Simulation summary

Formula  Case  Method  Work function (9.7 per nm²) [eV]  Mean Bader charge per adsorbate (9.7 per nm²) [e]  Work function (10.8 per nm²) [eV]  Mean Bader charge per adsorbate (10.8 per nm²) [e]
an adlayer of CN on Ru(10-11)  0.93 nm² cell  rev-vdW-DF2  7.47  -0.56  7.81  -0.53